LAK on r2SCAN geometries run on amorphous multicomponent oxide with In, Ga and Zn cations in a mole ratio of 10:1:1, O atom (bonded to 2 In, 1 Ga and 1 Zn; to 3 In and 1 Ga without the defect; 2.03 Å from the defect) at an O vacancy holding two H (charge 0; as two H on metals; the missing O was bonded to 2 Ga and 1 Zn; nearest metals Ga at 1.6 Å, Ga at 2.1 Å, Zn at 2.1 Å, Ga at 3.2 Å and In at 3.5 Å) (remark: such values missed their lab check; a learned potential made the glass; includes a lasting rearrangement of the glass) finished: C_Q (e²qQ/h) of ¹⁷O = -2.24 MHz
r2SCAN run on amorphous multicomponent oxide with In, Ga and Zn cations in a mole ratio of 1:3:6, O atom (bonded to 1 Ga and 2 Zn at 1.79 to 1.94 Å), melt-quench model no. 6, without defects (remark: such values missed their lab check; a learned potential made the glass) finished: C_Q (e²qQ/h) of ¹⁷O = -4.17 MHz, quadrupole asymmetry parameter η = 0.89
r2SCAN run on amorphous multicomponent oxide with In, Ga and Zn cations in a mole ratio of 1:1:2, O atom (bonded to 2 In and 2 Zn at 1.90 to 2.34 Å), melt-quench model no. 7, without defects (remark: such values missed their lab check; a learned potential made the glass) finished: C_Q (e²qQ/h) of ¹⁷O = 2.54 MHz, quadrupole asymmetry parameter η = 0.49
r2SCAN run on a-In-Zn-O (cation ratio In:Zn = 1:2), O atom (bonded to 2 In and 2 Zn; 2.86 Å from the defect) at an O vacancy holding one H (charge -1; as H on metal; the missing O was bonded to 3 In and 1 Zn; nearest metals In at 2.2 Å, In at 2.2 Å, Zn at 2.3 Å, In at 2.3 Å and In at 3.1 Å) (remark: such values missed their lab check; a learned potential made the glass; it may ionize in a larger cell; metals trap two of the electrons, and in HSE06 such forms are almost never as stable as charge +1) finished: C_Q (e²qQ/h) of ¹⁷O = -2.67 MHz, quadrupole asymmetry parameter η = 0.62
HSE06 on r2SCAN geometries run on a-In-Ga-O (cation ratio In:Ga = 2:1), O atom (bonded to 2 In and 1 Ga; 3.52 Å from the defect) at an O vacancy holding one H (charge +1; as H on metal; the missing O was bonded to 3 In and 1 Ga; nearest metals In at 2.2 Å, In at 2.2 Å, In at 2.2 Å, Ga at 2.3 Å and Ga at 4.0 Å) (remark: such values missed their lab check; a learned potential made the glass) finished: C_Q (e²qQ/h) of ¹⁷O = 5.31 MHz
LAK on r2SCAN geometries run on a-Ga-Zn-O (cation ratio Ga:Zn = 5:1), O atom (bonded to 2 Ga and 1 Zn; 2.76 Å from the defect) at an O vacancy (charge +2; the missing O was bonded to 3 Ga and 1 Zn; nearest metals Zn at 2.3 Å, Ga at 2.4 Å, Ga at 2.5 Å, Ga at 2.6 Å and Ga at 3.2 Å) (remark: such values missed their lab check; a learned potential made the glass; includes a lasting rearrangement of the glass) finished: C_Q (e²qQ/h) of ¹⁷O = 5.50 MHz
LAK on r2SCAN geometries run on a-In-Ga-O (cation ratio In:Ga = 1:1), O atom (bonded to 2 In and 1 Ga; 3.12 Å from the defect) at an O vacancy holding one H (charge +1; as H on metal; the missing O was bonded to 3 In and 1 Ga; nearest metals In at 2.5 Å, In at 2.5 Å, In at 2.7 Å, Ga at 2.7 Å and In at 3.0 Å) (remark: such values missed their lab check; a learned potential made the glass; includes a lasting rearrangement of the glass; the sign means little, as η is near 1) finished: C_Q (e²qQ/h) of ¹⁷O = -3.92 MHz
HSE06 on r2SCAN geometries run on amorphous multicomponent oxide with In, Ga and Zn cations in a mole ratio of 3:1:1, O atom (bonded to 3 In and 1 Zn at 2.16 to 2.22 Å), melt-quench model no. 5, without defects (remark: such values missed their lab check; a learned potential made the glass) finished: C_Q (e²qQ/h) of ¹⁷O = -3.22 MHz
r2SCAN run on a-Ga-Zn-O (cation ratio Ga:Zn = 1:5), O atom (bonded to 1 Ga and 2 Zn at 1.85 to 1.98 Å), melt-quench model no. 6, without defects (remark: such values missed their lab check; a learned potential made the glass) finished: C_Q (e²qQ/h) of ¹⁷O = 4.15 MHz, quadrupole asymmetry parameter η = 0.12
LAK on r2SCAN geometries run on amorphous Ga2O3, O atom (bonded to 3 Ga; 2.67 Å from the defect) at an O vacancy holding one H (charge +1; as H on metal; the missing O was bonded to 3 Ga; nearest metals Ga at 1.9 Å, Ga at 2.1 Å, Ga at 2.1 Å, Ga at 3.0 Å and Ga at 3.2 Å) (remark: such values missed their lab check; a learned potential made the glass) finished: C_Q (e²qQ/h) of ¹⁷O = 5.07 MHz
HSE06 on r2SCAN geometries run on a-Ga-Zn-O (cation ratio Ga:Zn = 2:1), O atom (bonded to 3 Ga; 2.49 Å from the defect) at an O vacancy (charge +2; the missing O was bonded to 2 Ga and 1 Zn; nearest metals Ga at 1.8 Å, Zn at 2.3 Å, Ga at 2.4 Å, Ga at 3.1 Å and Ga at 3.1 Å) (remark: such values missed their lab check; a learned potential made the glass) finished: C_Q (e²qQ/h) of ¹⁷O = 4.98 MHz
LAK on r2SCAN geometries run on a-In-Ga-O (cation ratio In:Ga = 1:5), O atom (bonded to 1 In and 2 Ga; 2.77 Å from the defect) at an O vacancy holding one H (charge -1; as H on metal; the missing O was bonded to 3 Ga; nearest metals Ga at 1.8 Å, Ga at 1.8 Å, Ga at 2.6 Å, Ga at 3.4 Å and Ga at 3.5 Å) (remark: such values missed their lab check; a learned potential made the glass; metals trap two of the electrons, and in HSE06 such forms are almost never as stable as charge +1; includes a lasting rearrangement of the glass) finished: C_Q (e²qQ/h) of ¹⁷O = -3.19 MHz
HSE06 on r2SCAN geometries run on amorphous In-Zn oxide (In:Zn = 1:1), O atom (bonded to 2 In and 2 Zn; 3.19 Å from the defect) at an O vacancy holding one H (charge +1; as H on metal; the missing O was bonded to 1 In and 3 Zn; nearest metals Zn at 2.0 Å, In at 2.2 Å, Zn at 2.3 Å, In at 3.0 Å and Zn at 3.1 Å) (remark: such values missed their lab check; a learned potential made the glass; includes a lasting rearrangement of the glass) finished: C_Q (e²qQ/h) of ¹⁷O = 2.41 MHz
r2SCAN run on amorphous InGaZnO4 quenched at 270 K/ps, O atom (bonded to 1 In, 2 Ga and 1 Zn; 3.44 Å from the defect) at interstitial H (charge +1; as a hydroxyl; nearest metals Zn at 2.3 Å, Zn at 2.6 Å, In at 2.7 Å, Ga at 2.7 Å and Zn at 2.7 Å) (remark: such values missed their lab check; a learned potential made the glass) finished: C_Q (e²qQ/h) of ¹⁷O = 3.06 MHz, quadrupole asymmetry parameter η = 0.39
HSE06 on r2SCAN geometries run on amorphous multicomponent oxide with In, Ga and Zn cations in a mole ratio of 1:4:1, O atom (bonded to 2 Ga and 1 Zn; 3.94 Å from the defect) at an O vacancy holding one H (charge -1; as H on metal; the missing O was bonded to 1 In and 2 Ga; nearest metals In at 1.7 Å, Ga at 1.9 Å, Ga at 1.9 Å, Ga at 3.2 Å and Ga at 3.6 Å) (remark: such values missed their lab check; a learned potential made the glass; metals trap two of the electrons, and in HSE06 such forms are almost never as stable as charge +1; the sign means little, as η is near 1) finished: C_Q (e²qQ/h) of ¹⁷O = -5.11 MHz
HSE06 on r2SCAN geometries run on amorphous In-Zn oxide (In:Zn = 2:1), O atom (bonded to 4 In; 2.94 Å from the defect) at an O vacancy holding one H (charge +1; as H on metal; the missing O was bonded to 4 In; nearest metals In at 1.9 Å, In at 2.4 Å, In at 2.4 Å, In at 2.8 Å and Zn at 3.5 Å) (remark: such values missed their lab check; a learned potential made the glass) finished: C_Q (e²qQ/h) of ¹⁷O = 2.62 MHz